Simulation summary

crystal, symmetry, method, bulk modulus K [GPa]
H1 Sb1 Zr1, P6̄m2, r²SCAN, 113